DFT results

- Ti solute at the Σ13 (510)/[001] symmetrical tilt grain boundary of fcc Al, Al substitutional site, 3.3 Å off the boundary plane, 1 solute/1.22 nm²: r²SCAN (remark: this method missed its lab check; may depend on the cell's size) ΔE_seg (bulk Al substitutional reference, negative = exothermic segregation) -0.01 eV